DFT results

bare Ti(0001) surface, C atom (in C6H12NSi2; bonded to H and Si, and to 3 Ti of the surface; one of 3 alike) of reacted SiMe3(NHSiMe3) (split into C6H12NSi2 (on Ti) and 7 × H (on Ti)), adsorbate coverage of 0.84 per nm²; r2SCAN on r2SCAN+rVV10 geometries (remark: other products may be lower); atoms-in-molecules (AIM) charge on C in the ground state -1.64 e; Bader charge on core-ionised C, counting the hole's positive charge -1.78 e; ΔN_Bader of the adsorbate (core-hole state minus ground state, overestimates charge transfer) 0.75; difference between the highest and lowest initial-state C 1s shifts of like atoms 0.06 eV
amorphous Al2O3 between TaN(001) electrodes with 4.8 more O per nm², added C atom (bonded to 1 Ta at 1.82 Å and 2 Al at 1.94 to 2.10 Å; 2.1 Å into the amorphous Al2O3 from the electrode's outer plane) at C on O's site (2.1 Å into the amorphous Al2O3 from the electrode's outer plane) in a stack; r²SCAN (remark: one small model of the interface; the stack has a lower, rebuilt form); carbon net charge from Bader partitioning of the ground-state density -1.83 e; electron gain Δn at the core-hole site (bands within ~1 eV of EF) -0.02
bare Ta(110), C atom (in C2H6Ga; bonded to 3 H and Ga) of the adsorbed product of the step GaMe3 → GaMe2* + Me*, coverage 0.81 per nm²; r2SCAN on r2SCAN+rVV10 geometries (remark: the product may have lower forms); atoms-in-molecules (AIM) charge on C in the ground state -0.37 e; Bader charge on core-ionised C, counting the hole's positive charge -1.20 e; ΔN_Bader of the adsorbate (core-hole state minus ground state, overestimates charge transfer) 0.68
clean p(2×2)-reconstructed Si₀.₅Ge₀.₅(100) surface with asymmetric dimers, C atom (bonded to F and 2 C; one of 2 alike) of intact adsorbed hexafluorobutadiene, adsorbate coverage of 0.82 per nm²; r2SCAN on r2SCAN+rVV10 geometries (remark: one random arrangement of the alloy); atoms-in-molecules (AIM) charge on C in the ground state 0.58 e
bare Cu(111) surface, C atom (bonded to 3 H and C) of intact adsorbed (1,3-cyclohexadiene)(methylcyclopentadienyl)iridium, adsorbate coverage of 0.67 per nm²; r2SCAN on r2SCAN+rVV10 geometries (remark: partly dissociated, with a bond stretched by over 18%); atoms-in-molecules (AIM) charge on C in the ground state -0.01 e; Bader charge on core-ionised C, counting the hole's positive charge -1.14 e; ΔN_Bader of the adsorbate (core-hole state minus ground state, overestimates charge transfer) 0.56
diamond(111), with one H on each top C atom, surface C atom (bonded to 3 C, and to Mo of the adsorbate; 0.1 Å above the adsorbate-free surface's top heavy atom) beside the adsorbed product of the step C-H* + MoO2Cl2 → C-MoO2Cl* + HCl, adsorbate coverage of 1.14 per nm²; r2SCAN on r2SCAN+rVV10 geometries (remark: the product may have lower forms); atoms-in-molecules (AIM) charge on C in the ground state -0.32 e; Bader charge on core-ionised C, counting the hole's positive charge -1.09 e
clean (10-10) surface of wurtzite ZnO, C atom (in C2H3O2; bonded to 2 O and C) of reacted acetic acid (split into C2H3O2 (on Zn) and H (on O)), adsorbate coverage of 0.75 per nm²; r2SCAN on r2SCAN+rVV10 geometries (remark: other products may be lower); atoms-in-molecules (AIM) charge on C in the ground state 1.67 e
bare Co(0001) surface, C atom (bonded to 3 H and C) of intact adsorbed BuNH2, adsorbate coverage of 1.19 per nm²; r2SCAN on r2SCAN+rVV10 geometries (remark: the hole is probably overscreened in this small cell); Bader charge on core-ionised C, counting the hole's positive charge -1.10 e; ΔN_Bader of the adsorbate (core-hole state minus ground state, overestimates charge transfer) 0.33
bare Ru(0001) surface, C atom (bonded to H, 2 C and Ru; one of 5 alike) of intact adsorbed (benzene)(1,3-cyclohexadiene)ruthenium, adsorbate coverage of 0.99 per nm²; r2SCAN on r2SCAN+rVV10 geometries (remark: partly dissociated, with a bond stretched by over 18%); atoms-in-molecules (AIM) charge on C in the ground state -0.06 e; difference between the highest and lowest initial-state C 1s shifts of like atoms 0.37 eV
OH-terminated m-ZrO₂(-111) (4.5 bridging OH nm⁻²), C atom (bonded to 3 H and N; one of 6 alike) of intact adsorbed SiH(NMe2)3, adsorbate coverage of 0.75 per nm²; r2SCAN on r2SCAN+rVV10 geometries (remark: a bond of the surface opens); atoms-in-molecules (AIM) charge on C in the ground state 0.25 e; Bader charge on core-ionised C, counting the hole's positive charge -0.80 e; ΔN_Bader of the adsorbate (core-hole state minus ground state, overestimates charge transfer) 0.12; difference between the highest and lowest initial-state C 1s shifts of like atoms 0.59 eV
bare Ir(111) surface, C atom (bonded to H and 2 C, and to Ir of the surface; one of 3 alike) of intact adsorbed HfCp(NMe2)3, adsorbate coverage of 0.98 per nm²; r2SCAN on r2SCAN+rVV10 geometries (remark: partly dissociated, with a bond stretched by over 18%); atoms-in-molecules (AIM) charge on C in the ground state -0.07 e; Bader charge on core-ionised C, counting the hole's positive charge -1.02 e; ΔN_Bader of the adsorbate (core-hole state minus ground state, overestimates charge transfer) 0.95
bare zinc-blende ZnS(110), C atom (bonded to H, N and C; one of 2 alike) of intact adsorbed pyridine, adsorbate coverage of 0.82 per nm²; r2SCAN on r2SCAN+rVV10 geometries; atoms-in-molecules (AIM) charge on C in the ground state 0.47 e
4H-silicon carbide, Ca-for-Si substitution (Ca(Si)), 4H structure, charge state -2, at the silicon site coordinated by 4 carbon atoms at 1.88 to 1.89 Å; r²SCAN; average Bader charge of 3 C atoms 2.2 Å from the defect center -2.70 e; q_Bader(C) for one atom 2.3 Å from the defect center -2.70 e; q_Bader(C) for one atom 3.0 Å from the defect center -2.72 e; average Bader charge of 9 Si atoms 3.1 Å from the defect center 2.75 e; q_Bader(Si) for one atom 3.2 Å from the defect center 2.73 e
bare GaN(10-10) surface, C atom (bonded to H, 2 C and Ru; C-C 1.42 to 1.43 Å, C-Ru 2.13 Å; one of 7 alike) of intact adsorbed RuCp2, adsorbate coverage of 1.01 per nm²; r2SCAN on r2SCAN+rVV10 geometries (remark: partly dissociated, with a bond stretched by over 18%); atoms-in-molecules (AIM) charge on C in the ground state -0.13 e; Bader charge on core-ionised C, counting the hole's positive charge -1.20 e; ΔN_Bader of the adsorbate (core-hole state minus ground state, overestimates charge transfer) 0.31; difference between the highest and lowest initial-state C 1s shifts of like atoms 0.29 eV
p(2×2) asymmetric-dimer reconstruction of clean Ge(100), C atom (in C2H6N; bonded to 3 H and N; one of 2 alike) of reacted Sn(NMe2)4 (split into C6H18N3Sn (on Ge) and C2H6N (on Ge)), adsorbate coverage of 0.78 per nm²; r2SCAN on r2SCAN+rVV10 geometries (remark: other products may be lower); atoms-in-molecules (AIM) charge on C in the ground state 0.29 e; Bader charge on core-ionised C, counting the hole's positive charge -0.77 e; ΔN_Bader of the adsorbate (core-hole state minus ground state, overestimates charge transfer) 0.22; difference between the highest and lowest initial-state C 1s shifts of like atoms 0.22 eV
NH₂/NH-terminated β-Si₃N₄(0001) with 6.0 NH₂ nm⁻² and 6.0 NH nm⁻², C atom (in a molecule with no bond to the surface; bonded to 2 H, O and C) of intact adsorbed BuOH, adsorbate coverage of 0.67 per nm²; r2SCAN on r2SCAN+rVV10 geometries; atoms-in-molecules (AIM) charge on C in the ground state 0.57 e; Bader charge on core-ionised C, counting the hole's positive charge -0.55 e; ΔN_Bader of the adsorbate (core-hole state minus ground state, overestimates charge transfer) 0.09